Computed values

- IM2 (aqueous Ge–Si cleavage by HF₂⁻, Ge(SiH₃)(OH)₂-SiH₃ cluster model of SiGe), 1 further explicit water, etchant at 1 mol/L, associative path; at this point: with the bond broken and a new group on the center: ωB97M-V/SMD//B3LYP-D4 net atomic charge of the germanium centre from intrinsic atomic orbitals 1.36 e, net atomic charge of the leaving Si from IAO population analysis -0.23 e, Wiberg bond index of the newly formed Ge–F bond 0.58
- second intermediate in the aqueous cleavage of the Ge-Si bond of Ge(SiH3)(OH)2-SiH3 (a cluster model of SiGe) by water (helped by NH3), 3 further explicit waters, etchant at 1 mol/L, associative path; at this point: with the bond broken and a new group on the center: ωB97M-V/SMD//B3LYP-D4 net atomic charge of the germanium centre from intrinsic atomic orbitals 1.30 e, net atomic charge of the leaving Si from IAO population analysis -0.27 e
- intermediate in the aqueous cleavage of the Ge-Si bond of GeH(GeH3)2-SiH3 (a cluster model of SiGe) by water, 3 further explicit waters, in pure water, direct path with no adduct; at this point: with the bond broken and a new group on the center: ωB97M-V/SMD//B3LYP-D4 net atomic charge of the germanium centre from intrinsic atomic orbitals 0.53 e, net atomic charge of the leaving Si from IAO population analysis -0.28 e, Wiberg bond index of the newly formed Ge–O bond 0.59
- second intermediate in the aqueous cleavage of the Ge-Si bond of Ge(SiH3)(OH)2-SiH3 (a cluster model of SiGe) by F⁻, no further explicit waters, etchant at 1 mol/L, associative path; at this point: with the bond broken and a new group on the center: ωB97M-V/SMD//B3LYP-D4 net atomic charge of the germanium centre from intrinsic atomic orbitals 1.37 e, net atomic charge of the leaving Si from IAO population analysis -0.29 e, Wiberg bond index of the newly formed Ge–F bond 0.57